DFT results

Task: estimate the HSE06 ΔSCF on r2SCAN+rVV10 geometries result for a C atom (in C6H10; bonded to 3 H and C; one of 2 alike) of reacted 3-hexyne (turned into C7H13 (with CH3 from the slab, on Si)) on α-cristobalite SiO2(101) surface with 2.4 OSi(CH3)3 and 2.4 OH groups per nm² (surface coverage 0.61 nm⁻²) (remark: its lab check passed, but had no case like this; one of several forms of this termination; other products may be lower).
Answer: BE(C 1s) relative to E_vac of the surface prior to adsorption (single-line experimental calibration) 289.13 eV

Q: What does r2SCAN ΔSCF on r2SCAN+rVV10 geometries give for a C atom (bonded to O and 2 C, and to O of the surface) of intact adsorbed acetylacetone (enol) on bare monoclinic HfO2(-111) (coverage 0.76 per nm²) (remark: its lab check passed, but had no case like this; at best metastable, as a reacted form is lower)?
A: The BE(C 1s) relative to E_vac of the surface prior to adsorption (single-line experimental calibration) is 293.43 eV.

Q: What does PBEsol ΔSCF on r2SCAN+rVV10 geometries give for a C atom (in C5H5; bonded to H and 2 C, and to 2 Mo of the surface; one of 4 alike) of the adsorbed product of the step RuCp2 → Ru(C5H5)* + C5H5* on bare Mo(110) (coverage 0.89 per nm²) (remark: its lab check passed, but had no case like this; the product may have lower forms)?
A: The Fermi-referenced C 1s XPS binding energy calibrated to a single measured peak is 284.39 eV.

Q: What does r2SCAN ΔSCF on r2SCAN+rVV10 geometries give for a C atom (bonded to H and 2 C; one of 5 alike) of intact adsorbed aniline on bare C54-TiSi2(001) (coverage 0.64 per nm²) (remark: its lab check passed, but had no case like this; the thin slab distorts; the surface is metastable, as it has a lower form; a bond of the surface opens)?
A: The Fermi-referenced C 1s XPS binding energy calibrated to a single measured peak is 284.77 eV.